Simulation summary

crystal; system; theory; remark; ω_harm [cm^-1]
hydroxyl-terminated α-Al2O3(0001) (15.3 μ-OH/nm²); "band of the Al-O stretch of OH bonded to two Al and Hf (the higher in wavenumber of 2 such; one mode per cell) at the reacting site before the step O-H* + (O)2HfCl2* → (O)3HfCl* + HCl (earlier: HfCl4 binds at O-H and loses Cl as HCl, then the grafted group loses Cl as HCl to another O-H), A_cell = 1.4 nm²"; r²SCAN+rVV10; "such values missed their lab check in r2SCAN+rVV10; less sure, as it couples to atoms that were held"; 687